Calculated properties

DFT-r2SCAN run on MoPt2Si3 (space group Pmc21), substitutional Ir on the Pt site (10-fold site), 1 of 8 replaced finished: energy of substitution = -0.06 eV
DFT (LDA) run on Nb6WC2N5 (space group P1), neutral vacant N site (site 3 of 5), 28-atom host supercell, chemical potentials taken from the elemental phases (remark: doubtful: it includes the strain energy of another functional's geometry) finished: ΔEf = 5.19 eV